Computed values

scalar-relativistic r2SCAN run on an isolated pair of neutral Zr and Os atoms, lowest electronic state found, spin-unrestricted finished: net number of unpaired spins at a separation of 0.9 Å = 0.00, net number of unpaired spins at a separation of 1 Å = 0.00, net number of unpaired spins at a separation of 1.1 Å = 0.00, net number of unpaired spins at a separation of 1.2 Å = 0.00, net number of unpaired spins at a separation of 1.3 Å = 0.00, net number of unpaired spins at a separation of 1.4 Å = 0.00
r2SCAN+rVV10 run on Ca-Ti co-doped wurtzite AlN with 8.33% Ca and 8.33% Ti on the cation sites, zero external stress, random alloy modelled by one Al40Ca4Ti4N48 SQS (remark: the same calculation in HSE06 missed its lab check) finished: calculated band gap (counting any defect levels) = 2.0 eV